Compound  Symmetry  Functional  Δa/a (%) per 1% ΔV/V  Relative change in cell parameter c (%) for a relative volume change of 1%
h-GaTe  -  r2SCAN+rVV10  0.17  0.66
In<sub>2</sub>Sb<sub>4</sub>SnZn  I-42m  r2SCAN+rVV10  0.34  0.32